1. BaB6 in Pm-3m, (311) surface, 3.8 Å film: HSE12s electron affinity 3.25 eV
2. LaOBr in P4/nmm, (100) surface, 12.3 Å film: MS-PBEl electron affinity 1.36 eV
3. VTaO4 in P21/c, (010) surface, 7.0 Å film: GAM electron affinity 5.26 eV
4. Mg2HgS3 in Fdd2, (010) surface, 6.1 Å film: optB88-vdW electron affinity 4.06 eV
5. (010)-oriented RuSbAs surface in P21/c, 6.4 Å film: HSE06 hybrid DFT electron affinity 4.63 eV
6. (100)-oriented Cs2OsO2Cl4 surface in I4/mmm, 7.2 Å film: HSE06 hybrid DFT electron affinity 3.54 eV
7. MgHg4STe4 in I-4m2, (100) surface, 9.1 Å film: HSE06 hybrid DFT electron affinity 4.31 eV
8. (010)-oriented Al2Ge2O7 surface in P21/c, 14.4 Å film: r2SCAN meta-GGA electron affinity 4.38 eV
9. (11-20)-oriented ordered InP0.75As0.25 surface in P3m1, 4.2 Å film: SOGGA electron affinity 3.53 eV
10. (100)-oriented Ca2MgSe3 surface in Immm, 6.1 Å film: r2SCAN meta-GGA electron affinity 3.37 eV
11. Na3ScF6 in P21/c, (001) surface, 4.1 Å film: DFT-LDA electron affinity 1.05 eV
12. (10-10)-oriented MgCd2Se3 surface in P-3m1, 10.3 Å film: DFT-LDA electron affinity 4.88 eV